Calculated properties

4H-silicon carbide, Ag_Si defect, 4H polytype, charge -1, spin 1, on the hexagonal site of Si, about C3v symmetry, nucleus: Si with 4 C at 1.81 to 1.90 Å, 3.31 Å from the atom with the most spin, mean of 3 alike by r2SCAN on HSE06 geometries (remark: the isotropic part lacks core polarization) → isotropic ²⁹Si hyperfine coupling a -4.69 MHz, axial ²⁹Si hyperfine coupling b (A∥ = a + 2b) -0.48 MHz